compound  system  functional  longest Ru–C bond in the adsorbed species [angstrom]
Ru(acac)2(CO)2 adsorbed on Ru(10-15) precovered with 4.1 CH3 per nm²  1.69 nm² cell, acac: acetylacetonate  rev-vdW-DF2  2.11